| compound | symmetry | system | functional | remark | result |
|---|---|---|---|---|---|
| Sc2Ni2Zn | Immm | - | r²SCAN | - | volume 15.7 Å³ per atom |
| Al1 Ga1 Ni1 Sc4 Zn1 | R3m | - | PET-OMat-S (machine-learned potential) | - | formation energy -0.48 eV per atom |
| Hf1 Si2 Ta2 | P4/mbm | - | PBEsol | - | density of states within about 0.2 eV of the Fermi level 0.212 states/eV per atom |
| ordered Ta1.5Nb1.5W | Imm2 | - | r²SCAN | - | density 14.17 g/cm³; mean distance to the nearest neighbour 2.794 Å; lattice constant a 3.251 Å; lattice constant b 4.651 Å; lattice constant c 18.43 Å; mean distance from the Nb site to its first shell of neighbours 2.911 Å |
| Cu1 P1 Zr3 | Cmcm | - | PBEsol | - | density of states within about 0.2 eV of the Fermi level 0.905 states/eV per atom; shear modulus (Hill average) 34.91 GPa; Young's modulus (Hill average) 95.13 GPa; Poisson's ratio (Hill average) 0.362; longitudinal speed of sound in a polycrystal 5.010 km/s; transverse speed of sound in a polycrystal 2.327 km/s |
| Rh8Cu | I4/mmm | at 12 GPa | GFN1-xTB (tight binding) | - | volume 13.4 Å³ per atom |
| Al1 Ca1 Ga1 Pt2 | P4/nmm | - | r²SCAN | - | lowest optical phonon at the zone centre (negative if imaginary) 53.32 cm⁻¹ |
| HfZrAg | I4mm | - | r²SCAN | - | elastic constant C13 96.71 GPa; elastic constant C33 148.3 GPa; elastic constant C44 69.68 GPa; Poisson's ratio (Hill average) 0.311; longitudinal speed of sound in a polycrystal 4.243 km/s; transverse speed of sound in a polycrystal 2.223 km/s |
| Pd6 Sb1 Te2 | I4mm | biaxial ε_∥ = -0.5%, (001) plane | r²SCAN | - | lattice constant a 4.104 Å; lattice constant c 20.42 Å; density 9.806 g/cm³; mean distance to the nearest neighbour 2.700 Å; shortest distance from Sb to its first shell of neighbours 2.795 Å; longest distance from Sb to its first shell of neighbours 2.902 Å |
| Al1 B1 Fe6 Ga1 | P-6 | ferromagnetic configuration | PBEsol | - | density of states within about 0.2 eV of the Fermi level 0.723 states/eV per atom; spin polarisation near the Fermi level -30.25 %; largest spin moment on one atom 2.229 μB |
| La1 O6 Sc2 Y1 | P4/mmm | - | MACE-MPA-0 (machine-learned potential) | - | volume 13.2 Å³ per atom |
| Li8Se3SO16 | P2 | - | mBJ | - | calculated smallest direct gap 6.698 eV |
| C40 VSi2 | P6_222 | +1% (11-20) biaxial strain, out-of-plane dimension fixed | optB88-vdW | - | density of states within about 0.2 eV of the Fermi level 0.586 states/eV per atom |
| As4 Hf1 Pt4 Zr2 | I-42m | - | HSEsol | - | calculated smallest direct gap 0.855 eV |
| Nb1 Ru3 | I4/mmm | -2.4% strain applied along the [001] axis | r²SCAN | - | density of states within about 0.2 eV of the Fermi level 1.042 states/eV per atom; mean Fermi velocity 4.539 10⁵ m/s; energy relative to the unstrained cell 7.254 meV/atom; uniaxial stress, positive in tension -5.933 GPa |
| ordered CuIn0.5Al0.5Se2 | Ama2 | - | LDA | doubtful: it includes the strain energy of another functional's geometry | energy relative to the I-42m order 32.73 meV/atom |
| ordered Ga0.25In0.25Al0.5N | C2/m | -1.5% strain applied along the [001] axis | HSE06 | - | longest distance from Al to its first shell of neighbours 2.118 Å; mean transverse strain 0.345 % |
| B4 Pt1 V3 | Pmmm | - | r²SCAN | - | volume 9.4 Å³ per atom |
| As2 Cr1 | Cmc2_1 | - | PET-OMat-S (machine-learned potential) | - | lowest optical phonon at the zone centre (negative if imaginary) 120.7 cm⁻¹ |
| C14H10N4Se4 | P-1 | - | HISS | - | calculated band gap 0.00 eV |
| Al1 Cu4 Ni2 | R3m | biaxial ε_∥ = -0.8%, (0001) plane | r²SCAN | - | density of states within about 0.2 eV of the Fermi level 0.591 states/eV per atom; largest spin moment on one atom 0.465 μB |
| Co1 Mn3 Ni12 | P4/mmm | - | vdW-DF2 | doubtful: it includes the strain energy of another functional's geometry | formation energy -0.03 eV per atom |
| PbSnS3 | Pm-3m | at 12 GPa | r2SCAN+SOC | - | density of states within about 0.2 eV of the Fermi level 0.215 states/eV per atom |
| C1 O1 Sc1 Y1 | R-3m | - | PBEsol | without LO-TO splitting | highest zone-center phonon 633 cm⁻¹ |
| ordered Mn8Si0.5Ge0.5 | C2/m | - | PET-OMat-S (machine-learned potential) | - | formation energy -0.08 eV per atom |
| H6 Li1 Mn1 Na2 | P-3m1 | - | PBEsol+SOC | - | magnetic moment 0.20 μB per atom |
| Ca2Ir3As4 | P4mm | on the lattice of Ca2Co3As4 | LDA | - | density of states within about 0.2 eV of the Fermi level 0.392 states/eV per atom |
| Al1 B2 O6 Y1 | R-3 | - | HSE06 | - | formation energy -3.09 eV per atom |
| Y6In2N | Fm-3m | - | MACE-MPA-0 (machine-learned potential) | without LO-TO splitting | highest zone-center phonon 329 cm⁻¹ |
| Ba2GaTaO6 | Fm-3m | - | HSE06@PBE | - | calculated smallest direct gap 5.802 eV |
| C2 Cu1 N3 | Pnma | - | GAM | doubtful: it includes the strain energy of another functional's geometry | formation energy 0.29 eV per atom |
| Al1 Mo5 W3 | Imm2 | - | PET-OMat-S (machine-learned potential) | - | formation energy -0.03 eV per atom |